* PbN2S2 [P212121]: MVS calculated maximum gap around the Fermi energy 1.170 eV, calculated occupied-unoccupied gap 1.170 eV
* cubic MgTiNi4 [F-43m, cubic], Cu atom occupying a Ni lattice site (Cu_Ni), site fraction 1/16: r2SCAN+rVV10 substitution energy E_sub 0.41 eV
* D022 TaAl3, As atom occupying an Al lattice site (As_Al) (site 2 of 2), site fraction 1/27: r2SCAN+SOC average DOS within approximately ±0.4 eV of the Fermi level 0.241 states/eV per atom
* orthorhombic Ni5Al2In [Cmmm, orthorhombic]: r2SCAN a 6.908 Å, lattice parameter b 7.614 Å, lattice constant c 3.730 Å, mass density 7.826 g/cm³, mean nearest-neighbour distance 2.468 Å, mean separation ⟨d⟩ between aluminum and its 12 closest neighbors 2.600 Å
* orthorhombic CaAgBi [Cmc2_1, orthorhombic], neutral Ca vacancy defect (Vac_Ca), 24-atom cell, chemical potentials of the pure elements: vdW-DF2 (remark: doubtful: it includes the strain energy of another functional's geometry) defect formation enthalpy ΔHf 1.70 eV
* tetragonal MgPd5Zn2(100) surface [I4/mmm, tetragonal], slab thickness = 10.2 Å: r2SCAN+D3(BJ)+SOC (remark: doubtful: it includes the strain energy of another functional's geometry) surface energy σ 1.92 J m-2
* HgGeSb2 [I-42d], (110) surface, 11.2 Å film: HSE06 ionization potential (IP) 4.75 eV
* tetragonal Sr2Pt4NiSi3 [P-4m2, tetragonal], neutral Si vacancy defect (Vac_Si) (5-fold site), supercell size: 30 atoms: HISS average DOS within approximately ±0.4 eV of the Fermi level 0.407 states/eV per atom
* monoclinic Sb2OSSe [C2/m, monoclinic]: mBEEF calculated electronic band gap 1.30 eV
* RuRh2 [P-3m1], neutral N interstitial, 27-atom cell: r2SCAN maximum change in position of a host atom 0.132 Å
* MnPbTeO6 [P312]: r2SCAN (remark: not the ground state; doubtful) effective mass of electrons 0.86 m_e
* monoclinic LuSbI6 [C2, monoclinic], nanosheet, number of layers: 1: r2SCAN+D4 calculated electronic band gap 2.99 eV
* rhombohedral MnFe3Ni3 [R3m, rhombohedral], Pt atom occupying a Ni lattice site (Pt_Ni) (site 1 of 3), 8.33% Pt doping: r2SCAN average DOS within approximately ±0.4 eV of the Fermi level 0.822 states/eV per atom, spin polarization around the Fermi energy -60.24 %, total spin moment per cell 55.66 Bohr magnetons, largest single-site spin moment (m_max) 3.375 Bohr magnetons
* monoclinic Si6CGe5 [C2, monoclinic]: r2SCAN mean separation ⟨d⟩ between germanium and its 4 closest neighbors 2.389 Å
* wolframite InTaO4 [P2/c], Si substituting for O (next to 1 In and 2 Ta), 1 in 16: GW (G₀W₀@r2SCAN) (remark: doubtful) calculated maximum gap around the Fermi energy 2.383 eV
* rhombohedral Fe4Co3(0001) surface [R-3m, rhombohedral], slab thickness = 17.0 Å: r2SCAN (remark: doubtful) average DOS within approximately ±0.2 eV of the Fermi level 0.362 states/eV per atom, spin polarization around the Fermi energy -37.19 %